Simulation summary

[r²SCAN] orthorhombic SrCaZnP2 (space group Cmc21): wavenumber of the most intense infrared band = 295 1/cm, integrated molar absorption coefficient of the strongest IR band = 501 km/mol, total infrared intensity = 2597 km/mol, highest polar longitudinal optical phonon frequency = 349 1/cm
[r²SCAN] monoclinic Ti9SnO20 (space group C2/m): wavenumber of the most intense infrared band = 181 1/cm, integrated molar absorption coefficient of the strongest IR band = 13774 km/mol, total infrared intensity = 66854 km/mol, highest polar longitudinal optical phonon frequency = 797 1/cm
[r²SCAN] BaZrO3 (space group R-3c): wavenumber of the most intense infrared band = 198 1/cm, integrated molar absorption coefficient of the strongest IR band = 2196 km/mol, total infrared intensity = 6862 km/mol, highest polar longitudinal optical phonon frequency = 691 1/cm
[r²SCAN] hexagonal Li2O2 (space group P-62m): wavenumber of the most intense infrared band = 284 1/cm, integrated molar absorption coefficient of the strongest IR band = 410 km/mol, total infrared intensity = 1308 km/mol, highest polar longitudinal optical phonon frequency = 686 1/cm
[r²SCAN] rhombohedral MgPtO3 (space group R3c): wavenumber of the most intense infrared band = 614 1/cm, integrated molar absorption coefficient of the strongest IR band = 881 km/mol, total infrared intensity = 2831 km/mol, highest polar longitudinal optical phonon frequency = 679 1/cm
[r2SCAN+rVV10 and HSE06] Mg4MnSe5 (space group I-4): wavenumber of the most intense infrared band = 274 1/cm, integrated molar absorption coefficient of the strongest IR band = 817 km/mol, total infrared intensity = 2598 km/mol, highest polar longitudinal optical phonon frequency = 337 1/cm
[r²SCAN] monoclinic BaMoN3 (space group C2/m): wavenumber of the most intense infrared band = 461 1/cm, integrated molar absorption coefficient of the strongest IR band = 3971 km/mol, total infrared intensity = 11599 km/mol, highest polar longitudinal optical phonon frequency = 950 1/cm
[r2SCAN+U and HSE06] orthorhombic TlMnZrF7 (space group Cmcm): wavenumber of the most intense infrared band = 483 1/cm, integrated molar absorption coefficient of the strongest IR band = 725 km/mol, total infrared intensity = 3307 km/mol, highest polar longitudinal optical phonon frequency = 590 1/cm
[r²SCAN] monoclinic Bi2SiO5 (space group C2/c): wavenumber of the most intense infrared band = 900 1/cm, integrated molar absorption coefficient of the strongest IR band = 1298 km/mol, total infrared intensity = 8677 km/mol, highest polar longitudinal optical phonon frequency = 985 1/cm
[r²SCAN] trigonal SrGeTeO6 (space group P-31c): wavenumber of the most intense infrared band = 527 1/cm, integrated molar absorption coefficient of the strongest IR band = 2174 km/mol, total infrared intensity = 5324 km/mol, highest polar longitudinal optical phonon frequency = 740 1/cm
[r2SCAN+U and HSE06] CsCoCl3·2H2O (space group Pcca): wavenumber of the most intense infrared band = 3446 1/cm, integrated molar absorption coefficient of the strongest IR band = 2534 km/mol, total infrared intensity = 7246 km/mol, highest polar longitudinal optical phonon frequency = 3549 1/cm
[r2SCAN and HSE06] triclinic Dy2CuGe4O12 (space group P-1): wavenumber of the most intense infrared band = 759 1/cm, integrated molar absorption coefficient of the strongest IR band = 2070 km/mol, total infrared intensity = 12093 km/mol, highest polar longitudinal optical phonon frequency = 905 1/cm
[r2SCAN+U and HSE06] monoclinic FeGaSbO6 (space group C2/c): wavenumber of the most intense infrared band = 533 1/cm, integrated molar absorption coefficient of the strongest IR band = 1042 km/mol, total infrared intensity = 8726 km/mol, highest polar longitudinal optical phonon frequency = 738 1/cm
[r2SCAN+rVV10 and r2SCAN] HfZr2S6 (space group C2/m): wavenumber of the most intense infrared band = 161 1/cm, integrated molar absorption coefficient of the strongest IR band = 3231 km/mol, total infrared intensity = 6760 km/mol, highest polar longitudinal optical phonon frequency = 345 1/cm
[r2SCAN+U and HSE06] orthorhombic CaU(PO4)2 (space group Pnma): wavenumber of the most intense infrared band = 958 1/cm, integrated molar absorption coefficient of the strongest IR band = 2660 km/mol, total infrared intensity = 10997 km/mol, highest polar longitudinal optical phonon frequency = 1170 1/cm
[r2SCAN+rVV10 and r2SCAN] CdZn4Te5 (space group P3m1): wavenumber of the most intense infrared band = 175 1/cm, integrated molar absorption coefficient of the strongest IR band = 589 km/mol, total infrared intensity = 1288 km/mol, highest polar longitudinal optical phonon frequency = 205 1/cm [lab value: Cd0.2Zn0.8Te (alloy, F-43m): zone-centre LO phonon = 154 cm⁻¹ (single crystal, 293 K, gap mode of Cd, not main mode, IR reflectivity)]
[r2SCAN+U and HSE06] triclinic BaMo(BO3)2 (space group P-1): wavenumber of the most intense infrared band = 1174 1/cm, integrated molar absorption coefficient of the strongest IR band = 4084 km/mol, total infrared intensity = 11914 km/mol, highest polar longitudinal optical phonon frequency = 1427 1/cm
[r2SCAN+U and HSE06] LaCr(PO4)2 (space group P-3): wavenumber of the most intense infrared band = 1029 1/cm, integrated molar absorption coefficient of the strongest IR band = 5152 km/mol, total infrared intensity = 10274 km/mol, highest polar longitudinal optical phonon frequency = 1169 1/cm
[r2SCAN+rVV10 and r2SCAN] tetragonal NaGaTe2 (space group I4/mcm): wavenumber of the most intense infrared band = 182 1/cm, integrated molar absorption coefficient of the strongest IR band = 300 km/mol, total infrared intensity = 814 km/mol, highest polar longitudinal optical phonon frequency = 218 1/cm
[r2SCAN+U and HSE06] monoclinic SrVO(PO4) (space group C2/c): wavenumber of the most intense infrared band = 651 1/cm, integrated molar absorption coefficient of the strongest IR band = 2176 km/mol, total infrared intensity = 8215 km/mol, highest polar longitudinal optical phonon frequency = 1099 1/cm
[r²SCAN] CaZn2P2 (space group P-3m1): wavenumber of the most intense infrared band = 272 1/cm, integrated molar absorption coefficient of the strongest IR band = 1578 km/mol, total infrared intensity = 2612 km/mol, highest polar longitudinal optical phonon frequency = 342 1/cm
[r²SCAN] monoclinic AgP2 (space group P21/c): wavenumber of the most intense infrared band = 434 1/cm, integrated molar absorption coefficient of the strongest IR band = 35.7 km/mol, total infrared intensity = 133 km/mol, highest polar longitudinal optical phonon frequency = 452 1/cm
[r2SCAN+rVV10 and HSE06] monoclinic Au3F8 (space group P21/c): wavenumber of the most intense infrared band = 581 1/cm, integrated molar absorption coefficient of the strongest IR band = 511 km/mol, total infrared intensity = 1821 km/mol, highest polar longitudinal optical phonon frequency = 635 1/cm
[r²SCAN] cubic Sr2Ta2O7 (space group Fd-3m): wavenumber of the most intense infrared band = 294 1/cm, integrated molar absorption coefficient of the strongest IR band = 5846 km/mol, total infrared intensity = 17323 km/mol, highest polar longitudinal optical phonon frequency = 731 1/cm